Simulation summary

MgHg4S5 (I-4) was studied in r2SCAN, where its ρ_calc equals 6.463 g cm⁻³, its mean nearest-neighbour (NN) spacing equals 2.507 Å, its a equals 9.289 Å, its c equals 5.878 Å and its average Hg-site bond length (4 nearest neighbors) equals 2.570 Å.
Within PBEsol, Fe2IrNi3B6 (Amm2) is found to have a ρ_calc of 9.164 g cm⁻³, a mean nearest-neighbour (NN) spacing of 1.962 Å, an a of 3.055 Å, a cell length b of 8.777 Å, a c of 7.364 Å and an average Ir-site bond length (7 nearest neighbors) of 2.223 Å.
Ir3RhAl4 (Im-3m) was studied in PBE, where its ρ_calc equals 11.96 g cm⁻³, its mean nearest-neighbour (NN) spacing equals 2.609 Å, its a equals 6.025 Å and its average Ir-site bond length (8 nearest neighbors) equals 2.609 Å.
LiAgGa2 (Fm-3m) was studied in PBEsol, where its ρ_calc equals 6.713 g cm⁻³, its mean nearest-neighbour (NN) spacing equals 2.733 Å, its a equals 6.313 Å and its average Ag-site bond length (8 nearest neighbors) equals 2.733 Å.
CsCl-type AuCd (+0.8% biaxial strain in the (001) plane) was studied in PBEsol, where its ρ_calc equals 14.04 g cm⁻³, its mean nearest-neighbour (NN) spacing equals 2.876 Å, its shortest Cd nearest-neighbour distance equals 2.876 Å, its maximum first-shell bond length around cadmium equals 2.876 Å and its ε_zz (z normal to the (001) plane) equals -1.565 %. Experimentally, unstrained AuCd (trigonal, P31m) has a density of 14.02 g/cm³ (298 K, X-ray density, X-ray diffraction).
Within PBEsol, hexagonal ZnS (started as wurtzite) is found to have a ρ_calc of 4.209 g cm⁻³, a mean nearest-neighbour (NN) spacing of 2.319 Å, an a of 3.782 Å, a c of 6.207 Å and a shortest interatomic distance involving Zn of 2.319 Å. As measured, it has a density of 4.09 g/cm³ (wurtzite 2H, X-ray density) and a = 3.82, c = 6.26 Å (wurtzite, 300 K).
CsGaOTe (Pmm2) was studied in PBEsol, where its ρ_calc equals 4.992 g cm⁻³, its mean nearest-neighbour (NN) spacing equals 2.374 Å, its a equals 3.302 Å, its cell length b equals 4.997 Å, its c equals 6.981 Å and its average Te-site bond length (2 nearest neighbors) equals 2.752 Å.
Within r2SCAN, Pd2InGe (Pmn21) is found to have a ρ_calc of 9.447 g cm⁻³, a mean nearest-neighbour (NN) spacing of 2.584 Å, an a of 3.473 Å, a cell length b of 6.385 Å, a c of 6.347 Å and an average Ge-site bond length (6 nearest neighbors) of 2.550 Å.